Computed values

SevenNet-0+D3(BJ) (machine-learned potential) gives wurtzite CdS (P63mc) a formation energy from the elements of -0.68 eV/atom. Experimentally, it has a formation enthalpy of -161.9 kJ/mol (single crystal, 298 K).

PET-MAD-S 1.6 (machine-learned potential) gives LiPdGaCl6 (P-31c) a formation energy from the elements of -1.13 eV/atom.

SevenNet-l3i5 (machine-learned potential) predicts that AlBiSc$_2$O$_6$ (P$\bar{6}$m2) has a formation energy from the elements of -2.54 eV/atom.

PBE+D3(BJ) gives HfSnTe6Zr (P3m1, #156) a formation energy from the elements of -0.59 eV/atom.

PBE+D3 predicts that CsCl-type AgLa has a formation energy from the elements of -0.31 eV/atom.

r2SCAN meta-GGA gives Ag$_2$SrGe$_2$ (I4/mmm) a formation energy from the elements of -0.37 eV/atom.

PET-OMAD-S (machine-learned potential) predicts that W$_2$C (Pnnm) has a formation energy from the elements of -0.08 eV/atom. When W2C (P-3m1) is measured, the formation enthalpy is -26.4 kJ/mol (298 K).

PET-OMat-S (machine-learned potential) predicts that NiVGe$_2$Si$_2$ (F222) has a formation energy from the elements of -0.01 eV/atom.